Computed values

crystal  space group  theory  result
Os3Si4P3  Im-3m  r2SCAN meta-GGA  mass density 8.78 g/cm³; cohesion energy 5.65 eV per atom
Na3SrTaO5  P-1  r2SCAN meta-GGA  net magnetization 0.00 μ_B/atom